Simulation summary

We ran r2SCAN on the Sr(Sc) defect in monoclinic ScAl₇N₈ (Cm) (ordered alloy) (remark: the spin is unsure) and found that its N_unpaired (q = +1) is 2, its N_unpaired (q = 0) is 1 and its N_unpaired (q = -1) is 0.0.
When Si on As's site next to a vacancy of As in zinc-blende GaAs (F-43m) (charge 0, C1 symmetry, atom: the defect's Si, with 4 Ga as neighbours) is calculated with r2SCAN, the largest principal self-force constant with all other atoms frozen is 14.2 eV/Å², the on-site IFC (intermediate axis, other atoms fixed) is 13.6 eV/Å² and the on-site IFC (softest axis, other atoms fixed) is 9.81 eV/Å².
We ran PBEsol ΔSCF on HSE06 geometries on an O atom (bonded to 3 Zr at 1.99 to 2.24 Å; 2.4 Å from the defect's centre; 0.7 Å into the amorphous ZrO2 from the interface) at an O vacancy (charge -1; spin moment 1 μB; 1.9 Å into the amorphous ZrO2 from the interface) in a stack of amorphous ZrO₂ on an amorphous Al₂O₃ substrate (remark: atoms' shifts narrowly missed their lab check; one small model of the interface; the mean of any spin-split line) and found that its ΔBE (O 1s, same atom, with defect minus without) is -0.09 eV.
We ran HSE06 ΔSCF on r2SCAN+rVV10 geometries on a surface Mg atom (bonded to 5 O, and to O of the adsorbate; 0.1 Å above the adsorbate-free surface's top heavy atom) beside intact adsorbed hexafluoroacetylacetone (enol) on MgO(100) (clean surface) (at a coverage of 0.71/nm²) (remark: its lab check passed, but had no case like this; at best metastable, as a reacted form is lower; a bond of the surface opens) and found that its magnesium 2p3/2 core-electron binding energy shift (ΔCEBE) from the same level in the substrate is 0.67 eV.
When a C atom (in C4H12HfN2; bonded to 3 H and N; one of 4 alike) of the adsorbed product of the step O-H* + O-Hf(NMe2)3* → (O)2Hf(NMe2)2* + HNMe2 (earlier: Hf(NMe2)4 binds at O-H and loses NMe2 as HNMe2) on HfO₂ (amorphous, 6.7 surface OH per nm²) (at a coverage of 0.84/nm²) is calculated with PBEsol ΔSCF on r2SCAN+rVV10 geometries (remark: not checked against measurements; one small patch, and a learned potential made the glass; the product may have lower forms), the C 1s CLS referenced to C bonded to 3 H and N in free Hf(NMe2)4, average of 8 like atoms is -1.33 eV.
We ran r2SCAN+rVV10 with HSE06 band edges on the Te(Se) defect in cristobalite-like germanium diselenide (I4̄2d) (remark: may be too deep; such peaks were too low in GaN) and found that its luminescence band maximum for radiative capture of a hole by the defect with charge -2 is 1.25 eV.
We ran harmonic transition-state theory on optB88-vdW//rev-vdW-DF2 on the reaction SiH3N(CH3)2* → SiH2N(CH3)2* + H* on Si-terminated CoSi2(111) precovered with 0.7 iPr-dad per nm² (1.49 nm² cell, iPr-dad: 1,4-diisopropyl-1,4-diazabutadiene) (remark: the same calculation in rev-vdW-DF2 missed its lab check on clean surfaces' barriers; any barrier to entering the layer is left out; the saddle is mainly another motion than the bond's breaking; may be too fast, as any rise to the separated fragments isn't counted) and found that its log10 of the reactive uptake coefficient at 300 °C, excluding site blocking by the layer is -1.9.
We ran r2SCAN+rVV10 on the band of the rock of CH3 bonded to Al (2 modes per cell) at the reacting site before the step O-AlMe(OiPr)* + H2O → O-Al(OH)(OiPr)* + CH4 (earlier: AlMe2(OiPr) monomer binds at O-H and loses Me as CH4) on a-InGaZnO₄ terminated by OH at an areal density of 6.9 nm⁻² (cell area 1.2 nm²) (remark: such values missed their lab check in r2SCAN+rVV10; one small patch, and a learned potential made the glass) and found that its lowest harmonic normal-mode frequency within the band is 668 1/cm and its ν̃_harm of the band's highest-wavenumber component is 675 1/cm.
When the Ga(Si)–B(Si) center in α-quartz silica (P3₂21) (most stable geometry for each charge state) is calculated with HSE06 (remark: the pair may not be bound; energies and stresses disagree on it; not checked against measurements), the pressure coefficient of the (-1/-2) charge transition level with respect to the valence band edge is -13 meV/GPa and the pressure coefficient of the depth of the (-1/-2) charge transition level below the conduction band edge is 118 meV/GPa.
When an Al vacancy near the interface of pseudomorphic Al₀.₂₅Ga₀.₇₅N on GaN(0001) (3.5 Å into the Al₀.₂₅Ga₀.₇₅N from interface 2, the N-face (0001̄) of GaN against Al₀.₂₅Ga₀.₇₅N, site bonded to 4 N) is calculated with HISS (remark: one site in one model; the same calculation in HSE06 missed its lab check), the thermodynamic charge transition level ε(0/-1) referenced to the GaN valence band maximum is 1.63 eV, the thermodynamic charge transition level ε(-1/-2) referenced to the GaN valence band maximum is 2.19 eV and the thermodynamic charge transition level ε(-2/-3) referenced to the GaN valence band maximum is 2.63 eV.
We ran r2SCAN on the Si(Ge)–F(O) center in alpha-quartz germania (P3₁21) (charge +1, C1 symmetry, local vibrational mode: the 7th highest of 9, in a phonon gap) (remark: its lab check passed, but had no case like this) and found that its ²⁸Si→³⁰Si isotope shift of the harmonic frequency for the defect's Si atom is -1.8 1/cm.
We ran PBE0-D3(BJ)/SMD//B3LYP-D4 on the aqueous oxidation of the Ge-Ge bond of Ge(GeH3)(SiH3)(OH)-GeH3 (a cluster model of SiGe) by peracetic acid (3 further explicit waters, etchant at 1 mol/L, one-step oxidation) (remark: this method missed its lab check; the change with temperature is unreliable; ωB97M-V's barriers for Ge and SiGe are far above those from measured etch rates) and found that its log10 of the Eyring rate constant per bond (s⁻¹) at 80 °C and 1 M etchant is -4.6.
We ran harmonic transition-state theory on rev-vdW-DF2 on CH₃CH(CH₃)CH₃(a) → CH₃CH(CH₂)CH₃(a) + H(a) on the Al-terminated (101̄1) face of Ni₂Al₃ (remark: this method missed its lab check on barriers) and found that its log10 k_fwd (s⁻¹) at 200 °C is 1.0, its log10 k_fwd (s⁻¹) at 300 °C is 2.9, its log10 k_fwd (s⁻¹) at 400 °C is 4.3, its common logarithm of the rate constant of the back reaction in s⁻¹ per site, at 300 °C and unit coverages is -0.7 and its common logarithm of the reaction probability per molecule striking the surface from the gas at 300 °C is -9.0.
We ran PBEsol at r2SCAN's lattice on the Se(Si)–S(Si) center in diamond cubic silicon (Fd3̄m) (defect charge 0, point group C3v) and found that its average S–Si bond length (3 bonds of the defect S, 64-site supercell, single k-point) is 2.297 Å.
When one He atom captured by the Ru monovacancy in tetragonal Ru₂Al₃ (I4/mmm) is calculated with r2SCAN (remark: not checked against measurements), the log₁₀(N_vac/N_host) for a trapped He fraction of 0.5 at T = 100 °C is -38.0, the log₁₀(N_vac/N_host) for a trapped He fraction of 0.5 at T = 400 °C is -21.3 and the log₁₀(N_vac/N_host) for a trapped He fraction of 0.5 at T = 800 °C is -13.5.
When the Fe(Si) defect in 3C-silicon carbide (F4̄3m) (RTA at 300 K, q = +2, S = 2/2, n_def = 1×10²⁰ cm⁻³, without phonon–carrier scattering) is calculated with r2SCAN + T-matrix and Boltzmann transport (remark: this method missed its lab check on dopants that give free carriers; the defect's scattering is probably a little low; leaves out scattering by the defect's spin or reorientation; may not be converged in the phonon mesh), the vibrational frequency below which modes carry 50% of the phonon heat flux is 2.8 THz and the phonon mean free path at 50% cumulative thermal conductivity is 1100 nm.